At the ωB97M-V with measured sublimation enthalpies level, the reaction MoO2I2(g) + 3/8 (CH3)2NNH2(g) → Mo(s) + 3/4 CO2(g) + 3/8 N2(g) + 1/2 H2O(g) + 2 HI(g) (remark: this method missed its lab check) shows a reaction enthalpy at 298 K of -0.72 eV. At the CCSD(T) with measured sublimation enthalpies level, the reaction Ru(tmm)(CO)3(g) + 11 O3(g) → Ru(s) + 4 CO2(g) + 3 CO(g) + 11 O2(g) + 3 H2O(g) (tmm: trimethylenemethane) shows a reaction enthalpy at 298 K of -39.69 eV.